crystal, functional, remark, thermochemical threshold Eth(0 K) [eV]
gas-phase ion-pair formation e⁻ + InMe(NCO) → InMe⁺ + NCO⁻ + e⁻, CCSD(T)//ωB97X-D3(BJ), not checked against measurements, 6.41
the gas-phase dissociative electron attachment e⁻ + InMe(SMe) → In(SMe)⁻ + CH3, ωB97M-V//ωB97X-D3(BJ), not checked against measurements, 0.46
gas-phase dissociative ionization e⁻ + GaMe3(OMe2) → GaMe3 + Me2O⁺ + 2 e⁻, B2GP-PLYP-D3(BJ)//ωB97X-D3(BJ), not checked against measurements, 10.39
the gas-phase dissociative ionization e⁻ + YCl3(C2H4) → YCl2(C2H4)⁺ + Cl + 2 e⁻, r2SCAN-D4//ωB97X-D3(BJ), not checked against measurements, 11.36